Simulation summary

r²SCAN with HSE06 band edges run on CaB₂C₂ (space group I4/mcm), carbon vacancy (VC), at the allowed chemical potentials that minimize its formation energy (remark: further charges may be stable) finished: formation energy with Fermi level in mid gap = 1.62 eV
r²SCAN with HSE06 band edges run on CaZnO2 (space group Pna21), O vacancy, site 4a at 0.1 0.14 0.45, in the growth that favours it most (remark: further charges may be stable) finished: formation energy with Fermi level in mid gap = 1.11 eV
r²SCAN+rVV10 with HSE06 band edges run on Li₃TlTiS₄ (space group P-43m), sulfur self-interstitial (Sᵢ), at the allowed chemical potentials that minimize its formation energy finished: formation energy with Fermi level in mid gap = 0.34 eV
r²SCAN with HSE06 band edges run on Y3Cu3Sb4 (space group I-43d), Mg on Cu's site, in the growth that favours it most finished: formation energy with Fermi level in mid gap = 2.12 eV